DFT results

Co₄Pd in I4/mmm was studied in GGA-PBEsol, where its density of states within about 0.2 eV of the Fermi energy equals 1.073 states/eV per atom, its spin polarisation near the Fermi level equals -70.67 % and its largest single-site spin moment (m_max) equals 1.814 μB.
Within GGA-PBEsol, La₂Cu₃AlSn₄ in P4̄m2 is found to have a density of states within about 0.2 eV of the Fermi energy of 0.240 states/eV per atom.
CsCl-type CoGa (+1.5% biaxial strain parallel to (111), zero out-of-plane strain) was studied in r²SCAN, where its density of states within about 0.2 eV of the Fermi energy equals 0.654 states/eV per atom, its average Fermi velocity equals 2.543 10⁵ m/s, its strain energy equals 7.503 meV/atom and its average in-plane stress (tensile positive) equals 6.655 GPa.
Within GGA-PBEsol, Mn₅In₂Al in I4/mmm is found to have a density of states within about 0.2 eV of the Fermi energy of 0.810 states/eV per atom, a spin polarisation near the Fermi level of -5.77 %, a largest single-site spin moment (m_max) of 2.297 μB, a magnetocrystalline anisotropy energy (positive for an easy axis) of 0.100 meV/atom, a MCA energy density (+ easy axis, − easy plane) of 1.159 MJ/m³ and an element-resolved orbital moment for the most magnetic element of 0.025 μB.
Within AM05, ordered ZrTe₀.₅Se₀.₅ in P6̄m2 is found to have a density of states within about 0.2 eV of the Fermi energy of 0.350 states/eV per atom and an average Fermi velocity of 3.635 10⁵ m/s.
Within r²SCAN, LuInSn₂ in P4/nmm is found to have a density of states within about 0.2 eV of the Fermi energy of 0.393 states/eV per atom.
MnFe in Pm3̄m was studied in r²SCAN+rVV10, where its density of states within about 0.2 eV of the Fermi energy equals 0.991 states/eV per atom, its average Fermi velocity equals 3.863 10⁵ m/s, its spin polarisation near the Fermi level equals 40.97 % and its largest single-site spin moment (m_max) equals 2.180 μB.
SeTe in C2/m (+2% biaxial strain in the (001) plane, other dimensions held) was studied in optPBE-vdW, where its density of states within about 0.2 eV of the Fermi energy equals 0.371 states/eV per atom, its average Fermi velocity equals 6.829 10⁵ m/s, its strain energy equals 6.057 meV/atom and its average in-plane stress (tensile positive) equals 1.473 GPa.
Nb₂NiSb in P2₁/m (cell parameters taken from Nb₂NiAs) was studied in GGA-PBEsol, where its density of states within about 0.2 eV of the Fermi energy equals 0.616 states/eV per atom, its Voigt–Reuss–Hill shear modulus equals 73.39 GPa, its modulus of elasticity (Hill average) equals 203.0 GPa, its Poisson's ratio (Voigt–Reuss–Hill average) equals 0.383, its speed of sound (longitudinal, polycrystalline) equals 6.194 km s⁻¹ and its aggregate shear-wave velocity VS equals 2.698 km s⁻¹.
InTe in Fm3̄m (uniaxially strained by +1% along [110]) was studied in r²SCAN, where its density of states within about 0.2 eV of the Fermi energy equals 0.481 states/eV per atom, its average Fermi velocity equals 9.438 10⁵ m/s, its strain energy equals 0.431 meV/atom and its uniaxial stress (tension positive) equals 0.399 GPa.
Sc₃CrN in Pm3̄m was studied in r²SCAN (remark: not the ground state), where its density of states within about 0.2 eV of the Fermi energy equals 0.530 states/eV per atom, its spin polarisation near the Fermi level equals -34.39 %, its Voigt–Reuss–Hill shear modulus equals 69.60 GPa, its modulus of elasticity (Hill average) equals 170.3 GPa, its C11 equals 186.1 GPa and its C12 equals 61.06 GPa.
Within TM, FeIrPdGa in F4̄3m is found to have a density of states within about 0.2 eV of the Fermi energy of 0.804 states/eV per atom, an average Fermi velocity of 2.633 10⁵ m/s, a spin polarisation near the Fermi level of -62.20 % and a largest single-site spin moment (m_max) of 3.051 μB.
Pd₅SnP in P4/mmm was studied in HSE, where its density of states within about 0.2 eV of the Fermi energy equals 0.347 states/eV per atom.
Within r²SCAN-L, A15 V₃Sn (remark: doubtful: the average over energy may be far from the value at the Fermi level itself, and can even change the other way) is found to have a density of states within about 0.2 eV of the Fermi energy of 1.538 states/eV per atom.
MgLuPd₄In₂ in R3̄m was studied in v2-sregTM, where its density of states within about 0.2 eV of the Fermi energy equals 0.370 states/eV per atom.
BaTiSe3 in P63/mmc (+2% uniaxial strain along [0001]) was studied in r²SCAN, where its density of states within about 0.2 eV of the Fermi energy equals 0.222 states/eV per atom, its strain energy equals 2.685 meV/atom and its uniaxial stress (tension positive) equals 1.789 GPa.
BaZn₂Bi₂ in I4/mmm (uniaxially strained by +0.5% along [110]) was studied in WC, where its density of states within about 0.2 eV of the Fermi energy equals 0.270 states/eV per atom.
Pb₇Bi₂ in P3̄1m (-0.8% (0001) biaxial strain) was studied in r²SCAN (remark: doubtful: the k-mesh, or the interpolation on it, may be too coarse), where its density of states within about 0.2 eV of the Fermi energy equals 0.596 states/eV per atom, its strain energy equals 1.189 meV/atom and its average in-plane stress (tensile positive) equals -0.659 GPa.
TiNb₂Ga₃ in Cmmm was studied in r²SCAN+D3(BJ), where its density of states within about 0.2 eV of the Fermi energy equals 0.400 states/eV per atom.
WC-type MoP (+1% (112̄0) biaxial strain) was studied in PBEsol+SOC, where its density of states within about 0.2 eV of the Fermi energy equals 0.391 states/eV per atom, its average Fermi velocity equals 6.201 10⁵ m/s, its strain energy equals 4.292 meV/atom and its average in-plane stress (tensile positive) equals 4.756 GPa.
Pd₂Se₃ in R3̄m was studied in rev-vdW-DF2, where its density of states within about 0.2 eV of the Fermi energy equals 0.348 states/eV per atom.
Within rev-vdW-DF2, AsSe in F4̄3m (under an applied pressure of 4.5 GPa) is found to have a density of states within about 0.2 eV of the Fermi energy of 0.614 states/eV per atom, an average Fermi velocity of 7.350 10⁵ m/s and an enthalpy with the Cmc21 phase taken as zero of 485.9 meV/atom.
Within r²SCAN+SOC, Ag₂TcFCl₅ in I4mm is found to have a density of states within about 0.2 eV of the Fermi energy of 0.831 states/eV per atom.
Within r²SCAN, CaIrO₃ in P6₃22 is found to have a density of states within about 0.2 eV of the Fermi energy of 0.546 states/eV per atom.
Within r²SCAN, CaMn₂Sn₂ in Fmmm (cell parameters taken from CaAg₂Sn₂) is found to have a density of states within about 0.2 eV of the Fermi energy of 0.388 states/eV per atom, a spin polarisation near the Fermi level of 3.08 % and a largest single-site spin moment (m_max) of 3.954 μB.
Ba₂Pt₃CuSn₄ in P4̄m2 (+4.5% strain along [001], no Poisson relaxation) was studied in AM05, where its density of states within about 0.2 eV of the Fermi energy equals 0.534 states/eV per atom.
LaFeAl2O6 in P4/mmm was studied in AM05 (remark: not the ground state), where its density of states within about 0.2 eV of the Fermi energy equals 0.120 states/eV per atom, its spin polarisation near the Fermi level equals -86.03 % and its largest single-site spin moment (m_max) equals 3.914 μB.
NiAg₄Al₅ in P3m1 (-3% (0001) biaxial strain) was studied in v2-sregTM, where its density of states within about 0.2 eV of the Fermi energy equals 0.363 states/eV per atom.
Within GGA-PBEsol, Pd₅AuBi₄ in Immm (under an applied pressure of 2 GPa) is found to have a density of states within about 0.2 eV of the Fermi energy of 0.443 states/eV per atom.
Within GGA-PBEsol, Ga₄N₃P in R3m (under an applied pressure of 6 GPa) is found to have a density of states within about 0.2 eV of the Fermi energy of 0.082 states/eV per atom.
Mn₄PdPtNi₄ in P4/m was studied in AM05, where its density of states within about 0.2 eV of the Fermi energy equals 0.647 states/eV per atom, its spin polarisation near the Fermi level equals 32.50 % and its largest single-site spin moment (m_max) equals 3.445 μB.
Within r²SCAN, IrSi in Pm3̄m is found to have a density of states within about 0.2 eV of the Fermi energy of 1.122 states/eV per atom and an average Fermi velocity of 3.327 10⁵ m/s.